DFT results

## CoPtGe2 (space group No. 11), gold substitutional on cobalt, substitution level 1/8
r2SCAN+rVV10 results
substitution energy E_sub: 1.09 eV

## CrMn3S6 (space group No. 148), zinc substitutional on manganese (site 2 of 2), substitution level 1/9
DFT-r2SCAN results
substitution energy E_sub: 1.06 eV

## Fe5Si3 (space group P63/mcm), Cu substituting for Fe (8-fold site), 1 in 20
DFT-r2SCAN results
substitution energy E_sub: 0.83 eV

## Rb2Mo3As3 (space group P-6m2), Cs substituting for Rb (site 1 of 2), 1 in 8
PET-OMat-S (machine-learned potential) results
substitution energy E_sub: -0.07 eV

## Ir3Ni5Si8 (space group Cm), Pt substituting for Ir (6-fold site), 1 in 6
r2SCAN-L results
remark: doubtful: it includes the strain energy of another functional's geometry
substitution energy E_sub: 0.26 eV

## LaMn4Al8 (space group No. 12), zinc substitutional on aluminum (10-fold site), substitution level 1/16
BEEF-vdW results
remark: not the ground state; doubtful: it includes the strain energy of another functional's geometry
substitution energy E_sub: 0.61 eV

## theta-TaN (space group P-6m2), Sc substituting for Ta, 1 in 18
DFT-PBEsol results
substitution energy E_sub: 0.06 eV

## ZrTiSnS6 (space group No. 156), tantalum substitutional on titanium, substitution level 1/4
HSE06+D3(BJ) results
remark: doubtful: it includes the strain energy of another functional's geometry
substitution energy E_sub: 1.08 eV

## MgYAu2 (space group No. 225), indium substitutional on gold, substitution level 1/16
DFT-PBEsol results
substitution energy E_sub: 0.74 eV

## MnN (manganese mononitride) (space group No. 225), bromine substitutional on nitrogen, substitution level 1/16
DFT-HSE06 results
remark: not the ground state; doubtful: it includes the strain energy of another functional's geometry
substitution energy E_sub: 3.96 eV

## La9Al3N2 (space group P-3m1), Cd substituting for Al (site 2 of 2), 1 in 6
MACE-MPA-0 (machine-learned potential) results
substitution energy E_sub: 0.21 eV

## Pd13Te3 (space group No. 227), selenium substitutional on tellurium (site 1 of 2), substitution level 1/6
r2SCAN+SOC results
remark: doubtful: it includes the strain energy of another functional's geometry
substitution energy E_sub: 0.34 eV

## ST12 germanium, cadmium at a substitutional site (site 1 of 2), substitution level 1/48
r2SCAN+rVV10+SOC results
remark: doubtful: it includes the strain energy of another functional's geometry
substitution energy E_sub: 1.60 eV

## BaAg2SnS2Se2 (space group C2), Te substituting for Se, 1 in 8
DFT-HSE06 results
remark: doubtful: it includes the strain energy of another functional's geometry
substitution energy E_sub: 0.55 eV

## Ti2AlC MAX phase (space group P63/mmc), Co substituting for Ti, 1 in 16
DFT-PBEsol results
substitution energy E_sub: 2.24 eV

## Ti2MnRh2CoAl2 (space group No. 115), nickel substitutional on cobalt, substitution level 1/4
DFT-r2SCAN results
substitution energy E_sub: -0.18 eV

## Ti4AuZnC2 (space group No. 187), boron substitutional on carbon, substitution level 1/8
DFT-HSE06 results
remark: doubtful: it includes the strain energy of another functional's geometry
substitution energy E_sub: 1.45 eV

## Sn4GeS4Se (space group No. 8), antimony substitutional on tin (site 1 of 4), substitution level 1/12
PET-OMat-S (machine-learned potential) results
remark: doubtful
substitution energy E_sub: 0.87 eV

## Ba3HfTi2O9 (space group No. 164), vanadium substitutional on titanium, substitution level 1/4
r2SCAN-L results
remark: doubtful: it includes the strain energy of another functional's geometry
substitution energy E_sub: 2.34 eV

## BeCdSi2As4 (space group No. 82), gold substitutional on cadmium, substitution level 1/4
PET-OMAD-S (machine-learned potential) results
substitution energy E_sub: 0.57 eV

## In2Ga4PAs5 (space group No. 156), germanium substitutional on indium (next to 1 As and 3 P), substitution level 1/8
GAM results
remark: doubtful
substitution energy E_sub: 0.73 eV

## GdCoSi3 (space group No. 107), bismuth substitutional on silicon (5-fold site), substitution level 1/15
DFT-HSE06 results
remark: doubtful: it includes the strain energy of another functional's geometry
substitution energy E_sub: 2.13 eV

## RhAgF6 (space group No. 148), gold substitutional on silver, substitution level 1/4
DFT-r2SCAN results
remark: doubtful
substitution energy E_sub: 1.20 eV

## CuHg2GaSe4 (space group I-42m), Sb substituting for Hg, 1 in 8
MS0 results
remark: doubtful: it includes the strain energy of another functional's geometry
substitution energy E_sub: 1.72 eV

## NbPt2 (space group No. 71), indium substitutional on platinum, substitution level 1/18
LAK results
remark: doubtful: it includes the strain energy of another functional's geometry
substitution energy E_sub: 0.86 eV

## stannite Cu2HgSiTe4 (space group No. 121), zinc substitutional on silicon, substitution level 1/4
DFT-r2SCAN results
substitution energy E_sub: -0.33 eV

## Cr2Pd9Zn (space group No. 123), titanium substitutional on chromium, substitution level 1/8
DFT-r2SCAN results
remark: not the ground state; doubtful: it includes the strain energy of another functional's geometry
substitution energy E_sub: -2.40 eV

## Y2Co12P7 (space group No. 174), sulfur substitutional on phosphorus (site 1 of 3), substitution level 1/14
DFT-PBEsol results
substitution energy E_sub: 0.82 eV

## Hf2Nb2VC5 (space group No. 166), tantalum substitutional on niobium, substitution level 1/8
r2SCAN+D3(BJ) results
remark: doubtful: the cells may differ in a second way, such as a distortion that only some of them made, so their differences needn't come from the stated change
substitution energy E_sub: -0.27 eV

## Mg3BN3 (space group P63/mmc), Pt substituting for B, 1 in 6
DFT-r2SCAN results
substitution energy E_sub: 4.76 eV

## Au5Sn (space group R32), Pd substituting for Sn, 1 in 4
r2SCAN+D3(BJ)-ATM results
remark: doubtful
substitution energy E_sub: 0.03 eV

## Ba2VO4 (space group P21/c), Se substituting for O (site 3 of 4), 1 in 16
BEEF-vdW results
remark: doubtful: it includes the strain energy of another functional's geometry
substitution energy E_sub: 3.05 eV